First-principles data

Ba₂Hf₂P₃Br₃ in P-6m2, no. 187 | DFT (LDA) | mean density of states in a window of roughly ±0.2 eV centred on EF: 0.252 states/eV per atom
ordered HfS₁.₅Se₀.₅ in P3m1, no. 156 | PBE+D3(BJ) (remark: doubtful) | mean density of states in a window of roughly ±0.2 eV centred on EF: 0.112 states/eV per atom
simple cubic Sn | DFT (r2SCAN) (remark: doubtful) | mean density of states in a window of roughly ±0.2 eV centred on EF: 0.548 states/eV per atom
Ta3W2Al5 in P4/mmm, on the lattice of Ta3W2Ru5 | DFT (LDA) | mean density of states in a window of roughly ±0.2 eV centred on EF: 0.796 states/eV per atom
MoAl₄ in Immm, no. 71, at p = 2 GPa | DFT (PBEsol) | mean density of states in a window of roughly ±0.2 eV centred on EF: 0.499 states/eV per atom | spin polarization around the Fermi energy: -7.18 % | maximum site-projected spin moment: 0.332 Bohr magnetons
delta′-NbN in P63/mmc | DFT (r2SCAN) | mean density of states in a window of roughly ±0.2 eV centred on EF: 0.174 states/eV per atom | Fermi-surface average of vF: 4.594 10⁵ m/s
WNbC in P3m1, no. 156, fixed TaNbC cell | DFT (r2SCAN) | mean density of states in a window of roughly ±0.2 eV centred on EF: 0.386 states/eV per atom | Fermi-surface average of vF: 6.261 10⁵ m/s
Li₃Ag in Fm-3m, no. 225 | PBE+SOC | mean density of states in a window of roughly ±0.2 eV centred on EF: 0.368 states/eV per atom | Fermi-surface average of vF: 7.497 10⁵ m/s
Ti₂CS₂ in I4/mmm, no. 139, +2.25% [110]/[001] shear strain | rVV10 | mean density of states in a window of roughly ±0.2 eV centred on EF: 0.355 states/eV per atom | strain-induced change in total energy: 0.353 meV per atom | shear stress τ: 0.280 GPa
Sn2InN in P63/mmc | LAK | mean density of states in a window of roughly ±0.2 eV centred on EF: 0.316 states/eV per atom
hexagonal close-packed Zr | DFT (r2SCAN) | mean density of states in a window of roughly ±0.2 eV centred on EF: 0.847 states/eV per atom
HfC in P6₃/mmc, no. 194 | DFT (r2SCAN) | mean density of states in a window of roughly ±0.2 eV centred on EF: 0.075 states/eV per atom
NiAg₃ in Cmmm, no. 65 | DFT (r2SCAN) (remark: doubtful) | mean density of states in a window of roughly ±0.2 eV centred on EF: 0.539 states/eV per atom | Fermi-surface average of vF: 5.008 10⁵ m/s
YTiO₃ in Pm-3m, no. 221 | DFT (r2SCAN) | mean density of states in a window of roughly ±0.2 eV centred on EF: 0.383 states/eV per atom
SrAu₅ in P6/mmm, no. 191 | DFT (r2SCAN) (remark: doubtful) | mean density of states in a window of roughly ±0.2 eV centred on EF: 0.380 states/eV per atom
TaN in P63/mmc | DFT (LDA) | mean density of states in a window of roughly ±0.2 eV centred on EF: 0.176 states/eV per atom | Fermi-surface average of vF: 4.126 10⁵ m/s
Hf2MoN3 in P-3m1 | rSCAN | mean density of states in a window of roughly ±0.2 eV centred on EF: 0.421 states/eV per atom
NiAs-type CrSb in P6₃/mmc, no. 194 | DFT (PBEsol) | mean density of states in a window of roughly ±0.2 eV centred on EF: 0.570 states/eV per atom | spin polarization around the Fermi energy: 30.27 % | maximum site-projected spin moment: 2.645 Bohr magnetons; vs experimental value: ordered moment = 2.7 μB (hexagonal, for Cr, neutron diffraction)
Co₂NiCu in R3m, no. 160, (10-10) in-plane biaxial strain of +0.8% | DFT (PBEsol) | mean density of states in a window of roughly ±0.2 eV centred on EF: 0.882 states/eV per atom | Fermi-surface average of vF: 3.244 10⁵ m/s | spin polarization around the Fermi energy: -60.36 % | maximum site-projected spin moment: 1.609 Bohr magnetons | strain-induced change in total energy: 1.578 meV per atom | average in-plane stress (tensile positive): 2.997 GPa
B2 RuZr in Pm-3m, on the lattice of CuZr | WC | mean density of states in a window of roughly ±0.2 eV centred on EF: 0.298 states/eV per atom | Fermi-surface average of vF: 6.423 10⁵ m/s
TaNbGa6 in P4/mmm, +1.5% biaxial strain in the (001) plane | DFT (r2SCAN) | mean density of states in a window of roughly ±0.2 eV centred on EF: 0.139 states/eV per atom | strain-induced change in total energy: 6.750 meV per atom | average in-plane stress (tensile positive): 4.680 GPa
TiAlAs in Fdd2, no. 43, (001) in-plane biaxial strain of +2.4% | DFT (PBEsol) | mean density of states in a window of roughly ±0.2 eV centred on EF: 0.374 states/eV per atom
InBi in F-43m, +3% biaxial strain in the (110) plane | DFT (PBEsol) (remark: doubtful) | mean density of states in a window of roughly ±0.2 eV centred on EF: 0.117 states/eV per atom | strain-induced change in total energy: 10.78 meV per atom
PtCd₄ in Ccce, no. 68 | MS2 | mean density of states in a window of roughly ±0.2 eV centred on EF: 0.394 states/eV per atom